Simulation summary

SnCdSSe (Pm), on the lattice of SnGeSSe by vdW-DF-cx => density of states within about 0.2 eV of the Fermi level 0.064 states/eV per atom
monoclinic AgMo4Ru5 (C2/m) by DFT (PBEsol) => density of states within about 0.2 eV of the Fermi level 0.746 states/eV per atom, shear modulus (Hill average) 132.4 GPa, Young's modulus (Hill average) 342.6 GPa, Poisson's ratio (Hill average) 0.294, longitudinal speed of sound in a polycrystal 6.283 km/s, transverse speed of sound in a polycrystal 3.394 km/s
tetragonal ordered Ta0.1Nb0.9 (P4/mmm), under biaxial strain of +2% in the (001) plane by DFT-LDA (remark: doubtful: the k-mesh, or the interpolation on it, may be too coarse) => density of states within about 0.2 eV of the Fermi level 1.605 states/eV per atom
trigonal AlIn3PSb3 (P3m1) by r2SCAN meta-GGA => density of states within about 0.2 eV of the Fermi level 0.033 states/eV per atom
hexagonal Ge2Pd3Pt (P-6m2), at the lattice parameters of PtNi3Ge2 by N12 => density of states within about 0.2 eV of the Fermi level 0.368 states/eV per atom
orthorhombic Nb2Ni5Ta2 (Immm) by SCAN+rVV10 => density of states within about 0.2 eV of the Fermi level 0.921 states/eV per atom
Ir3Ni2GeSi4 (Amm2) by r2SCAN meta-GGA => density of states within about 0.2 eV of the Fermi level 0.430 states/eV per atom
orthorhombic NbSbZr2 (Ama2) by DFT (PBEsol) => density of states within about 0.2 eV of the Fermi level 1.366 states/eV per atom